First-principles data

MoS<sub>2</sub>, two-dimensional structure, two layers, parallel, S over S; PBE+D3(BJ); ionization potential (IP) 5.70 eV
PtO<sub>2</sub>, two-dimensional structure, two layers, parallel, O over O; PBE+D3(BJ); ionization potential (IP) 6.93 eV
PbI<sub>2</sub>, two-dimensional structure, two layers, parallel, I over I; SCAN; ionization potential (IP) 6.54 eV
InTe, sheet, two layers, parallel, Te over Te; PBEsol+D3; ionization potential (IP) 5.20 eV